Simulation summary

rev-vdW-DF2 predicts that an adlayer of CH3C on Si/Ti-terminated Ti5Si3(0001) (1.44 nm² cell) (remark: the program warned about an electronic state) has a work function of the adsorbate-covered surface at 6.9 per nm² of 3.09 eV, an average Bader charge per adsorbate at a coverage of 6.9 nm⁻² of -1.52 e, a work function of the adsorbate-covered surface at 8.3 per nm² of 2.96 eV, an average Bader charge per adsorbate at a coverage of 8.3 nm⁻² of -1.52 e, a work function of the adsorbate-covered surface at 9.0 per nm² of 3.43 eV and an average Bader charge per adsorbate at a coverage of 9.0 nm⁻² of -1.50 e.
r2SCAN+rVV10 gives the reaction O-SiH2I* + H2O + H2O → O-SiH2(OH)* + HI + H2O (co-reactant's ligand exchange; following O-H* + SiH2I2 → O-SiH2I* + HI; the grafted Si is bonded to one O of the surface) on α-cristobalite SiO2(101) surface with a single-silanol density of 4.9 nm⁻² (surface supercell of 1.63 nm²) a zero-point correction to the activation barrier (from an intermediate) of -0.11 eV, a ZPE correction to the transition state energy, referenced to the separated reactants of 0.27 eV, a zero-point correction to the co-adsorption energy of both molecules before reaction of 0.22 eV and a change in the reaction energy on including ZPE, for separated reactants going to separated products of -0.07 eV.